Relaxed structures from a DFT study of the aqueous cleavage of the Ge-Si bond of GeH(SiH3)(OH)-SiH3 (a cluster model of SiGe) by NH2O⁻; 3 further explicit waters

They can include metastable forms and fragments. Learned potentials proposed many of the starting structures.

The reactants' complex (1 Ge, 16 H, 1 N, 5 O and 2 Si atoms, charge -1, singlet), relaxed in B3LYP-D4 in a continuum of water:
25
pbc="F F F"
O -0.812 -0.283 -0.799
Ge -0.252 1.403 -0.594
Si 2.144 1.524 -0.771
Si -1.001 2.219 1.541
O -1.14 -1.358 1.506
N 0.169 -1.569 2.038
O 2.116 -2.315 0.136
O -3.245 -0.524 -1.739
O 0.688 -1.819 -2.233
H -0.989 -0.962 0.573
H -0.881 2.281 -1.716
H 2.794 0.906 0.414
H 2.58 2.947 -0.841
H 2.637 0.829 -1.99
H -0.284 1.533 2.65
H -0.744 3.68 1.668
H -2.46 1.989 1.718
H 0.082 -2.39 2.644
H 0.362 -0.782 2.67
H 1.439 -2.005 0.796
H 1.686 -2.167 -0.736
H -3.833 -0.286 -1.008
H -2.312 -0.412 -1.364
H 1.168 -1.256 -2.857
H 0.087 -1.182 -1.707

The products' complex (1 Ge, 16 H, 1 N, 5 O and 2 Si atoms, charge -1, singlet), relaxed in B3LYP-D4 in a continuum of water:
25
pbc="F F F"
O -0.3 0.139 -1.348
Ge -0.957 -1.054 -0.253
Si 0.295 -1.363 1.785
Si 2.85 -1.93 -1.53
O -2.671 -0.52 0.263
N -2.677 0.701 1.016
O -1.823 2.208 -1.953
O -0.4 2.266 1.71
O 1.417 1.791 -0.366
H 0.775 1.098 -0.761
H -1.355 -2.366 -0.977
H 1.578 -0.617 1.754
H 0.597 -2.809 1.963
H -0.503 -0.909 2.954
H 2.403 -1.574 -2.898
H 4.021 -2.839 -1.613
H 1.751 -2.622 -0.813
H -3.212 0.493 1.865
H -3.257 1.351 0.475
H -1.806 2.764 -1.16
H -1.264 1.405 -1.707
H -1.156 1.683 1.446
H 0.279 2.128 1.012
H 3.229 -0.704 -0.789
H 2.186 1.28 -0.073

An intermediate (1 Ge, 16 H, 1 N, 5 O and 2 Si atoms, charge -1, singlet), relaxed in B3LYP-D4 in a continuum of water:
25
pbc="F F F"
O 1.08 -2.653 -2.35
Ge 0.627 -1.213 -1.12
Si -0.934 0.045 -2.423
Si -0.284 -2.579 0.625
O 0.345 0.513 0.309
N 1.154 1.648 0.022
O -0.012 3.43 1.782
O 1.122 -0.042 2.788
O -1.977 1.347 1.24
H 0.293 -3.161 -2.597
H 2.098 -0.749 -1.066
H -0.536 1.477 -2.514
H -1.086 -0.467 -3.813
H -2.272 -0.009 -1.774
H -1.287 -1.864 1.454
H -0.956 -3.76 0.014
H 0.784 -3.093 1.525
H 2.134 1.339 0.043
H 0.98 1.917 -0.954
H 0.537 2.875 1.155
H -2.545 1.549 0.483
H -1.118 1.008 0.837
H 0.824 0.14 1.848
H 1.881 -0.635 2.696
H -0.853 2.934 1.789

An intermediate (1 Ge, 16 H, 1 N, 5 O and 2 Si atoms, charge -1, singlet), relaxed in B3LYP-D4 in a continuum of water:
25
pbc="F F F"
O -0.873 -0.342 1.459
Ge -0.768 1.465 1.419
Si -1.579 2.388 -0.641
Si -2.171 -1.349 -1.449
O 1.013 1.866 1.658
N 1.856 1.481 0.562
O 1.17 -0.455 -1.354
O 2.584 -2.429 -0.133
O 1.416 -1.696 2.328
H -1.123 -0.697 0.554
H -1.327 1.968 2.758
H -0.667 2.053 -1.757
H -2.946 1.881 -0.904
H -1.624 3.863 -0.465
H -2.305 -0.727 -2.833
H -3.619 -1.172 -1.008
H -2.262 -2.811 -1.869
H 2.655 1.013 1.002
H 2.224 2.357 0.177
H 0.215 -0.677 -1.24
H 1.338 0.268 -0.689
H 2.061 -1.757 -0.645
H 2.269 -3.288 -0.45
H 0.616 -1.21 2.025
H 1.845 -1.995 1.496

A reactant or product on its own (1 Ge, 7 H, 1 N, 2 O and 1 Si atoms, singlet), relaxed in B3LYP-D4 in a continuum of water:
12
pbc="F F F"
N -1.322 -1.297 0.484
O -1.474 0.063 0.943
Ge 0.032 1.028 0.533
O 1.235 0.697 1.857
Si 0.819 0.246 -1.589
H -1.364 -1.872 1.332
H -2.185 -1.498 -0.03
H -0.401 2.474 0.805
H 1.718 -0.133 1.718
H -0.348 -0.038 -2.457
H 1.656 1.304 -2.209
H 1.634 -0.975 -1.389
